| compound | space group | system | functional | result |
|---|---|---|---|---|
| BaSb2O4 | C2 | - | r²SCANh | cell volume per atom 20.3 Å^3/atom |
| LiLaCuAl | F-43m | - | r2SCAN | net magnetic moment μ 0.00 Bohr magnetons per atom |
| KNaIr4Zn2Ge4 | Pmma | - | r²SCAN+rVV10 | formation energy -0.30 eV per atom |
| Ti16Ge8O47Se | P1 | - | HSEsol | formation energy -2.64 eV per atom |
| thallium indium oxide (TlInO2) | R-3m | (10-17) surface plane | r2SCAN | surface energy γ 0.32 J/m² |
| strontium nickel tin oxide (Sr7NiSn8O24) | P4mm | - | r²SCANh | calculated E_gap 2.43 eV |
| Sc8ThGe2S8 | P2/m | (113) surface | r2SCAN | surface energy γ 0.65 J/m² |
| Be4As2O | R-3 | - | r²SCAN+rVV10 | net magnetic moment μ 0.00 Bohr magnetons per atom |